According to hybrid DFT (HSE06), Ga2B2P3Sb (space group R3m) has a theoretical lowest direct bandgap of 1.261 eV and a hole eff. mass (directional harmonic avg.) of 0.243 mₑ.
At the HSEsol level, HfZrPtSe6 (space group P3m1) shows a theoretical lowest direct bandgap of 1.425 eV.
At the optPBE-vdW level, B2 KH (+2.4% biaxial strain in the (001) plane) shows a theoretical lowest direct bandgap of 3.776 eV.
At the HISS level, Ba4SnSiS8 (space group Pm) shows a theoretical lowest direct bandgap of 3.968 eV.
At the vdW-DF3-opt2 level, Al6As5Sb (space group P3m1) (-1.5% biaxial strain in the (0001) plane) shows a theoretical lowest direct bandgap of 0.739 eV.
At the LDA (VWN) level, Na4AuBr3 (space group Cmmm) shows a theoretical lowest direct bandgap of 2.426 eV.
At the HISS level, SrZrO3 (space group Pnma) (+2% biaxial strain in the (001) plane, other dimensions held) shows a theoretical lowest direct bandgap of 6.013 eV.
According to HISS, ZnPbP2 (space group I-42d) has a theoretical lowest direct bandgap of 0.986 eV.